| Crystal | Space group | System | Theory | Remark | Result |
|---|---|---|---|---|---|
| β-silicon nitride | P6₃/m | H-Al pair (Hᵢ–Al(Si)), charge 0, C1 symmetry, local vibrational mode: the 4th highest of 5, mostly of atoms other than the defect's H, in a phonon gap | r²SCAN | - | squared amplitude of the normalised mass-weighted eigenvector on one N atom at a distance of 1.06 Å from the defect H 0.63; modal KE fraction (nearby Si, higher value of 2) 0.09; mode kinetic energy fraction on the smaller contributor of 2 nearby Si atoms 0.09; kinetic energy distribution (KED) fraction for the H atom in the defect 0.03 |
| process H₂O₂ + Ge(OH)₂(OGeH₃)₂ → Ge(OH)₂(OOH)(OGeH₃) + GeH₃(OH) in the aqueous phase | - | 1 M undissociated species in pure water, implicit solvent only | ωB97M-V/SMD//B3LYP-D4 | checked against only a few measurements | G(products) − G(reactants) at 25 °C 15.4 kJ/mol; ΔrE (electronic) 21.4 kJ/mol |
| TiO₂ (anatase, 8 f.u.) with La on 2 of the Ti sites and F on 2 of the O sites | - | lowest in energy of the arrangements tried, relaxed to σij = 0, P-1 space group, indexed on the ideal anatase cell with a ≤ b | r²SCAN+rVV10 | not checked against measurements; the anatase cell is partly reconstructed | unit cell parameter a 3.741 Å; b-axis lattice constant 3.779 Å; unit-cell edge length c 11.052 Å; V/f.u. 38.65 Å3; max. cell-angle deviation from 90° 8.1 deg |
| Au substitutional at the Mo site of freestanding single-layer 2H-MoS₂ | - | - | dielectric-dependent range-separated hybrid r²SCAN | such values missed their lab check | trap level Et − Ev (+/2+) -0.16 eV; trap depth Ec − Et (+/2+) 2.92 eV; ε(+2/+1) − E_vac -6.82 eV; trap level Et − Ev (0/+) 0.93 eV; trap depth Ec − Et (0/+) 1.83 eV; ε(+1/0) − E_vac -5.73 eV |
| gaseous TiCl3(OtBu)⁺ | - | doublet, cation of: (tert-butoxo)trichlorotitanium | ωB97X-D3(BJ) | the ion is at best metastable | largest chlorine–titanium–oxygen bond angle 110 deg |
| clean Ru(0001) compared with amorphous HfO₂ with an OH density of 6.7 nm⁻² | - | initial uptake of tetrakis(dimethylamido)hafnium after the inhibitor butanal (100 Pa; a layer with a one-molecule gap in each cell wherever it stays), partial pressure of the precursor: 10 Pa | transition-state theory on r²SCAN+rVV10 (no better than guessing on published processes) | this method missed its lab check on sticking probabilities; first steps on ideal surfaces, not a film's selectivity; one patch of a glass that a learned potential made; the limits are for a further step that takes 1 s or no time; this approach missed its lab check on selectivity; uptake on HfO2 is rough; uptake on Ru(0001) may be too high | minimum log10 ratio of the uptake rate on Ru(0001) to that on HfO₂ at 150 °C -3.7; minimum log10 ratio of the uptake rate on Ru(0001) to that on HfO₂ at 250 °C -5.9; minimum log10 ratio of the uptake rate on Ru(0001) to that on HfO₂ at 350 °C -6.6; upper end of the range of log10(rate on Ru(0001) / rate on HfO₂) for uptake at 150 °C -0.2; upper end of the range of log10(rate on Ru(0001) / rate on HfO₂) for uptake at 250 °C -1.8; upper end of the range of log10(rate on Ru(0001) / rate on HfO₂) for uptake at 350 °C -3.1 |
| gaseous OsF3⁺ | - | triplet, cation of: osmium trifluoride | ωB97X-D3(BJ) | - | vibrational wavenumber in the harmonic approximation (mode 1 out of 6, lowest first) 159 cm-1; vibrational wavenumber in the harmonic approximation (mode 2 out of 6, lowest first) 183 cm-1; vibrational wavenumber in the harmonic approximation (mode 3 out of 6, lowest first) 185 cm-1; vibrational wavenumber in the harmonic approximation (mode 4 out of 6, lowest first) 817 cm-1; vibrational wavenumber in the harmonic approximation (mode 5 out of 6, lowest first) 818 cm-1; vibrational wavenumber in the harmonic approximation (mode 6 out of 6, lowest first) 826 cm-1 |
| bare Pt(111) | - | MoOF4 adsorbed, 1.07 nm² cell | optB88-vdW//r²SCAN+rVV10 | not checked against measurements; its electronic state is in doubt | E_ads of the molecule (negative = bound) -0.53 eV |
| gas-phase abstraction TS for VOCl₃ + H → VOCl₂ + HCl | - | via the spin-doublet route | ωB97X-D3(BJ) | - | imaginary frequency magnitude 1202 cm-1; Hirshfeld charge of the first reactant fragment -0.03 e; net spin population on the first reactant fragment 0.29 |
| neutral K atom interacting with a neutral Sr atom in vacuum | - | lowest state found, referenced to the free atoms | scalar-relativistic MP2 | not checked against measurements | interaction energy at a separation of 1.5 Å 27.50 eV; interaction energy at a separation of 1.6 Å 20.47 eV; interaction energy at a separation of 1.8 Å 11.80 eV; interaction energy at a separation of 2 Å 6.822 eV; interaction energy at a separation of 2.2 Å 4.415 eV; interaction energy at a separation of 2.4 Å 3.044 eV |
| ruthenium | P6₃/mmc | vacancy-trapped oxygen, O adjacent to 3 Ru, relative to the vacancy-free host and O₂ gas | r²SCAN | not checked against measurements | solution energy without ZPE correction 1.41 eV; solution energy E_sol including zero-point energy 1.44 eV |
| an isolated pair of neutral I and Hf atoms | - | lowest electronic state found, spin-unrestricted | scalar-relativistic r²SCAN | - | number of excess majority-spin electrons at a distance of 1.1 Å 1; number of excess majority-spin electrons at a distance of 1.2 Å 1; number of excess majority-spin electrons at a distance of 1.3 Å 1; number of excess majority-spin electrons at a distance of 1.4 Å 3; number of excess majority-spin electrons at a distance of 1.5 Å 3; number of excess majority-spin electrons at a distance of 1.6 Å 3 |
| amorphous In-Zn oxide (In:Zn = 1:3) | - | O atom (bonded to 1 In and 3 Zn; 3.51 Å from the defect) at interstitial H (charge -1; as H on metal; nearest metals Zn at 1.7 Å, Zn at 1.7 Å, Zn at 2.9 Å, In at 2.9 Å and Zn at 3.1 Å) | r²SCAN | such values missed their lab check; a learned potential made the glass; usually not the lowest form at this charge | ¹⁷O quadrupole coupling C_Q (eQV_zz/h) 3.39 MHz; ηQ 0.21 |
| wurtzite beryllium oxide | P6₃mc | H atom occupying an O lattice site (HO), q = -1, H relaxed off-site to a vacancy–interstitial-like geometry, no electron–phonon scattering, defect density 1e20 cm⁻³ | HSE06 (partly with r²SCAN force constants) + T-matrix and Boltzmann transport | the same calculation in r2SCAN missed its lab check on dopants that give free carriers; the defect's scattering is probably a little low | ⟨τph-def⁻¹⟩ at 3 THz (IFC perturbation only) 1.9 ns⁻¹; ⟨τph-def⁻¹⟩ at 4 THz (IFC perturbation only) 8.2 ns⁻¹; ⟨τph-def⁻¹⟩ at 6 THz (IFC perturbation only) 96 ns⁻¹; ⟨τph-def⁻¹⟩ at 8 THz (IFC perturbation only) 200 ns⁻¹; ⟨τph-def⁻¹⟩ at 12 THz (IFC perturbation only) 140 ns⁻¹; ⟨τph-def⁻¹⟩ at 16 THz (IFC perturbation only) 140 ns⁻¹ |
| a free-standing (011) film of 8 cation layers cut from polar orthorhombic (Pca21) ZrO2 | - | polar axis c, with 1 × (O replaced by NH) on each face per 38 Å² cell, faces named by its polarization as cut | PBEsol on r²SCAN+rVV10 geometries | not checked against measurements | bulk energy of the parent phase with respect to monoclinic P21/c bulk 52.3 meV per cation |
| H₃O⁺-assisted cleavage of the Si-N bond in SiH₂(NH₂)-NHSiH₃ (a model cluster for hydrogen-rich silicon nitride or polysilazane) by aqueous HF | - | 3 more waters included explicitly, 1 mol dm⁻³ etchant with its components already associated, proceeds associatively | LC-ωPBE-D3(BJ)/SMD//B3LYP-D4 | this method missed its lab check; no saddle was found, so a constrained structure stands in for it | free energy of the Si–O bond-forming transition state TS1 relative to the isolated reactants at 25 °C -11.7 kJ/mol; ΔG of TS5 (Si–N cleavage) vs. separated reactants at 25 °C -66.6 kJ/mol |